DFT results

When a Na-on-Ca substitution in CaRhAl5 [P4/mmm, No. 123] (1/4 substitution) is calculated with r2SCAN+SOC, the energy of substitution is 1.51 eV.
When Li substituting for Mg in MgPt3O6 [Cmmm] (1 in 4) is calculated with mBEEF (remark: doubtful: it includes the strain energy of another functional's geometry), the energy of substitution is 1.93 eV.
When a Lu-on-Ta substitution in rhombohedral Ba2BiTaO6 (1/4 substitution) is calculated with PET-OMat-S (machine-learned potential), the energy of substitution is 1.97 eV.
We ran hybrid DFT (HSE06) on a Cu-on-Ni substitution (next to 1 Pd and 6 Te) in CoPdNi2Te6 [R3, No. 146] (1/6 substitution) (remark: doubtful: it includes the strain energy of another functional's geometry) and found that its energy of substitution is 0.57 eV.
When a P-on-Ge substitution (site 4 of 7) in SnGe5 [Pmm2, No. 25] (1/20 substitution) is calculated with hybrid DFT (HSE06) (remark: doubtful: it includes the strain energy of another functional's geometry), the energy of substitution is 0.66 eV.
When a Te-on-S substitution (site 2 of 6) in Cd7S6Se [R3m, No. 160] (1/18 substitution) is calculated with hybrid DFT (HSE06) (remark: doubtful: it includes the strain energy of another functional's geometry), the energy of substitution is 0.54 eV.
We ran DFT (PBEsol) on a N-on-O substitution (next to 1 Bi) in KBa2BiO5 [Immm, No. 71] (1/20 substitution) and found that its energy of substitution is 4.87 eV.
When a vanadium-on-Mo substitution (site 3 of 3) in Ta6WMo5 [C2/m, No. 12] (1/10 substitution) is calculated with hybrid DFT (HSE06) (remark: doubtful: it includes the strain energy of another functional's geometry), the energy of substitution is 0.48 eV.
When Te substituting for Sb (site 2 of 2) in Y5ScSb6 [C2/m] (1 in 18) is calculated with PET-OMAD-S (machine-learned potential), the energy of substitution is -0.81 eV.
We ran r2SCAN+rVV10 on an Y-on-Nb substitution in trigonal LiNbO3 (1/8 substitution) (remark: doubtful: it includes the strain energy of another functional's geometry) and found that its energy of substitution is 3.80 eV.
We ran BEEF-vdW on an Ag-on-Ir substitution in BaIrNiSi2 [I-4m2, No. 119] (1/5 substitution) (remark: doubtful: it includes the strain energy of another functional's geometry) and found that its energy of substitution is 2.10 eV.
We ran DFT (r2SCAN) on a B-on-N substitution in Hf5Zr2N2 [C2/m, No. 12] (1/8 substitution) (remark: doubtful: two programs disagree under PBEsol) and found that its energy of substitution is 3.04 eV.